{"formula": "cobalt diselenide(001) surface", "sg": "Fd-3m", "case": "11.9 Å thick", "xc": "r2SCAN", "density of states within about 0.2 eV of the Fermi level [states/eV per atom]": 0.652}
{"formula": "TbCoO3", "sg": "Pnma", "xc": "r2SCAN", "density of states within about 0.4 eV of the Fermi level [states/eV per atom]": 0.400, "spin polarisation near the Fermi level [%]": -41.93, "largest spin moment on one atom [μB]": 5.953}
{"formula": "Cu2 H2 Na1 O10 Se2", "sg": "C2/m", "case": "Va_Cu^0 center, 34-atom host supercell", "xc": "PBEsol+U", "computed widest gap near the Fermi level [eV]": 1.648, "computed gap between filled and empty levels [eV]": 0.121}
{"formula": "Mn5Si3-type Y5Si3", "case": "Gd_Y center (15-fold site), site fraction 1/20", "xc": "r2SCAN", "substitution energy [eV]": 0.17}
{"formula": "Ag3 Cu4", "sg": "R3", "case": "Li_Cu center (site 1 of 2), 12.5% Li doping", "xc": "HSE06", "remark": "doubtful: the k-mesh, or the interpolation on it, may be too coarse", "density of states within about 0.4 eV of the Fermi level [states/eV per atom]": 0.244}
{"formula": "Mo2GaC MAX phase", "sg": "P63/mmc", "case": "Cr_Ga center, site fraction 1/8", "xc": "PBEsol", "density of states within about 0.4 eV of the Fermi level [states/eV per atom]": 0.627, "spin polarisation near the Fermi level [%]": 9.19, "net spin moment of the cell [μB]": 2.599, "largest spin moment on one atom [μB]": 2.675}
{"formula": "Nb2In", "sg": "I4/mmm", "case": "neutral Nb vacancy, 27-atom cell, Nb-rich", "xc": "SG4", "remark": "doubtful: it includes the strain energy of another functional's geometry", "defect formation energy [eV]": 2.50}
{"formula": "ordered Hf0.5Ti1.5MoC2N", "sg": "C2", "xc": "PBEsol", "energy of formation [eV/atom]": -0.94}
{"formula": "Cd2 K2 S1 Se1 Te1", "sg": "Cm", "xc": "OFR2", "remark": "doubtful", "hole mass (harmonic mean over directions) [m_e]": 0.558}
{"formula": "Ni2 Si2 Ta1 Ti1", "sg": "Amm2", "xc": "r2SCAN+SOC", "density of states within about 0.4 eV of the Fermi level [states/eV per atom]": 0.582}
{"formula": "Cu2 Ir1 Mg3", "sg": "P-3m1", "case": "Va_Ir^0 center, 48-atom simulation cell, with respect to the elemental phases", "xc": "PBEsol", "defect formation energy [eV]": 0.68}
{"formula": "Ag4 La1 Zn1", "sg": "F-43m", "case": "Ni_Ag center, site fraction 1/16", "xc": "HSE06", "density of states within about 0.4 eV of the Fermi level [states/eV per atom]": 0.424}